DFT results

formula; symmetry; case; functional; remark; E_form [eV atom⁻¹]; measured
TaNiGe2; I4/mmm, tetragonal; -; GGA-PBEsol; -; 0.0; -
CaCuH3; Pm-3m, cubic; -; SevenNet-l3i5 (machine-learned potential); -; -0.3; -
BaPbTi2O6; I4mm; -; PW91; doubtful: it includes the strain energy of another functional's geometry; -2.7; -
TiVSi2; Pmmm, orthorhombic; -; PW91; -; -0.4; -
RbCuO; I4/mmm; started as I-4m2; GGA-PBE; doubtful: it includes the strain energy of another functional's geometry; -1.0; -
WMoS4; P-6m2, hexagonal; -; optB88-vdW; -; -1.1; -
GaB2Al3Sb6; P31m, trigonal; -; GGA-PBEsol; -; 0.2; -
MoFeB8; C2/m, monoclinic; -; PET-OMat-S (machine-learned potential); -; -0.1; -
BiInSe2Te; R3m, rhombohedral; -; PET-MAD-S 1.6+D3(BJ) (machine-learned potential); -; -0.5; -
Pb2ScNbO6; Pmm2, orthorhombic; -; GGA-PBEsol; -; -2.4; -
LaNiP; P6_3/mmc, hexagonal; -; GGA-PBE; -; -1.2; -
LuRe6Sn6; P6/mmm; -; PET-OMAD-S (machine-learned potential); -; 0.2; -
In3Ga3N4As2; Cm; -; PET-OMat-S (machine-learned potential); -; 0.0; -
CdSnO2; P4/nmm, tetragonal; -; PBEsol+D3(BJ); doubtful: it includes the strain energy of another functional's geometry; -1.1; -
HfZrO4; Cmmm, orthorhombic; -; GGA-PBE; -; -3.5; -
WZrC2; P3m1, trigonal; -; MACE-MPA-0 (machine-learned potential); -; 0.0; -
Mo2CoNiSi2; R-3m, rhombohedral; -; optB88-vdW; doubtful: it includes the strain energy of another functional's geometry; 0.1; -
NaAuC2N2; R-3, rhombohedral; -; GGA-PBEsol; -; 0.0; -
TiSnS3Se; P3m1, trigonal; -; MACE-MPA-0 (machine-learned potential); doubtful: it includes the strain energy of another functional's geometry; -0.7; -
Co4AgCu3; I4/mmm, tetragonal; -; DFT-LDA; doubtful: it includes the strain energy of another functional's geometry; 0.3; -
TiAu2; I4/mmm, tetragonal; -; GGA-PBEsol; -; -0.5; -
B20 RuGe; P2_13, cubic; -; GGA-PBE; doubtful: it includes the strain energy of another functional's geometry; -0.2; -
MnFeNi2; P4/mmm, tetragonal; -; GGA-PBE; -; 0.0; -
CuMnOS; Pm, monoclinic; -; GGA-PBEsol; -; -0.8; -
fluorite-type SiO2; -; -; TPSS; doubtful: it includes the strain energy of another functional's geometry; -1.7; SiO2 (phase not stated): formation enthalpy = -910.7 kJ/mol (298 K)
Li2TaSbO6; R-3, rhombohedral; -; DFT-LDA; doubtful: it includes the strain energy of another functional's geometry; -2.5; -
CrPtSe2; P-3m1; -; MACE-MPA-0 (machine-learned potential); -; -0.2; -
LaYTi2O6; P4/mmm, tetragonal; -; TPSS; doubtful: it includes the strain energy of another functional's geometry; -3.2; -
ZrPdTe2S2; P2/m; -; GGA-PBEsol; -; -0.7; -
Pb2ZrTiO6; P4/mmm, tetragonal; -; AM05; -; -2.4; -
YVAl6; Cmcm; Amm2 order with 100% unlike pairs; r²SCAN; doubtful: it includes the strain energy of another functional's geometry; -0.2; -
Au4N3Br3; C2, monoclinic; -; optB88-vdW; doubtful: it includes the strain energy of another functional's geometry; 0.7; -